Ca2(C2O4)Cl2·2H2O [C2/m], F on O's site, site 4h at 0 0.19 0.5, in equilibrium with the phases into which the crystal would decompose by r2SCAN with HSE06 band edges => defect formation energy of the +1 charge state for E$_{F}$ at the valence band edge -0.44 eV, defect formation energy of the -1 charge state for E$_{F}$ at the valence band edge 5.83 eV